DFT results

Gd at the Ag position (Gd_Ag) in AgGa2AsSe2 in I-4m2 was studied in r²SCAN+rVV10 with HSE06 band edges (remark: further charges may be stable; 4f levels left out), where its (+1/+2) thermodynamic transition level above the valence band edge equals 0.87 eV, its (+1/+2) thermodynamic transition level below the conduction band edge equals 0.04 eV, its (0/+1) thermodynamic transition level above the valence band edge equals 0.90 eV and its (0/+1) thermodynamic transition level below the conduction band edge equals 0.01 eV.
The (010) surface of wolframite-type nickel(II) molybdate in P2/c (top layer 2 O, then Ni, from the bulk band edges) was studied in r²SCAN+U, where its EA equals 4.3 eV.
O vacancy in Bi2CuSbO6 in P21/c (site 4e at 0.33 0.72 0.44) was studied in r²SCAN with HSE06 band edges (remark: further charges may be stable), where its (0/+2) thermodynamic transition level above the valence band edge equals 1.13 eV and its (0/+2) thermodynamic transition level below the conduction band edge equals 1.74 eV.
Interstitial Au (Au_i) in elemental silicon-I (in the growth environment that most promotes this defect) was studied in r²SCAN with HSE06 band edges, where its energy of defect formation with the Fermi level at the gap centre equals 2.81 eV.
The (110) surface of pyrochlore Y2Hf2O7 in Fd-3m (ending in half a plane of O over half a plane of YHf, half a plane of O and YHfO3) was studied in r2SCAN meta-GGA, where its outward displacement of the outermost O atoms relative to the slab centre equals -0.16 Å.
Fe at the Zn position (Fe_Zn) in Zn2Si2SbAs3 in C2 (in the growth environment that most promotes this defect) was studied in r²SCAN with HSE06 band edges, where its energy of defect formation with the Fermi level at the gap centre equals 1.71 eV.
Within r2SCAN meta-GGA, the (10-10) surface of 8H-carborundum (top layer a half-occupied layer of Si2C2, then Si3C3, from the bulk band edges) is found to have an EA of 3.9 eV. Experiment gives SiC (4H, P63mc) an electron affinity of 3.2 eV.
Within r2SCAN meta-GGA, Sr at the Hf position neighboring interstitial H (Sr_Hf–H_i) in hafnium zirconate (HfZrO4) in Pc (compositionally ordered alloy) is found to have an E_bind for Sr_Hf^{-2} + H_i^{+1} ⇌ (Sr_Hf-H_i)^{-1} (positive = bound) of 0.46 eV and an E_bind for Sr_Hf^{-2} + H_i^{-1} ⇌ (Sr_Hf-H_i)^{-3} (positive = bound) of 0.42 eV.
Within r2SCAN meta-GGA, the (100) surface of Zr2NbPd in P4/mmm (top layer 2 Zr, then NbPd) is found to have a work function Φ of 3.4 eV.
Within r2SCAN meta-GGA, a neutral O vacancy in CaCu3Ru4O12 in Im-3 (O-rich) is found to have an energy of formation with atoms fixed at their unrelaxed positions of 3.93 eV and a total moment difference (final − initial) of 0.0 μB.
Within r²SCAN with HSE06 band edges, a N-on-B antisite defect (N_B) in Sr2BN2F in Pnma is found to have a (+1/+2) thermodynamic transition level above the valence band edge of 1.24 eV, a (+1/+2) thermodynamic transition level below the conduction band edge of 2.50 eV, a (0/+1) thermodynamic transition level above the valence band edge of 1.25 eV, a (0/+1) thermodynamic transition level below the conduction band edge of 2.49 eV, a (−1/0) thermodynamic transition level above the valence band edge of 3.15 eV and a (−1/0) thermodynamic transition level below the conduction band edge of 0.59 eV.
Within r²SCAN+rVV10, ScHf3Te8 in R-3m is found to have a layer exfoliation energy of 17.2 meV/Å^2, an exfoliation energy E_exf of 78 meV/atom, an exfoliation energy from a more stable stacking of 20.3 meV/Å^2, a Fermi-level DOS of the isolated layer of 0.16 per eV per atom and a monolayer work function of 5.52 eV.
Sn at the In position neighboring a vacant Ga site (Sn_In–Va_Ga) in indium gallium zinc oxide (InGaZnO4) in P2/m (compositionally ordered alloy) was studied in HSE06 hybrid DFT, where its (−2/−1) thermodynamic transition level above the valence band edge equals 1.30 eV and its (−2/−1) thermodynamic transition level below the conduction band edge equals 1.68 eV.
Cl on Te's site next to a vacancy of Te in ZnTe in F-43m was studied in HSE06 hybrid DFT (remark: the host may rearrange around Cl_Te–v_Te(-1); the host may rearrange around Cl_Te(-1); v_Te can rearrange into a lower defect), where its E_bind for n-type limit, E_F = E_c (positive = bound) equals 1.27 eV.
Cu at the Ga position neighboring a Ga-on-As antisite defect (Cu_Ga–Ga_As) in zinc-blende gallium monoarsenide was studied in HSE06 hybrid DFT (remark: Cu_Ga–Ga_As(+2) can rearrange into a lower defect; Cu_Ga–Ga_As can rearrange into a lower defect), where its total magnetic moment in charge state +2 equals 0 μB.
A neutral Mg vacancy in La2Mg16Ag in R3m (site 9b at 0.17 0.83 0.85, Mg-rich) was studied in r2SCAN meta-GGA, where its E_form equals 1.0 eV.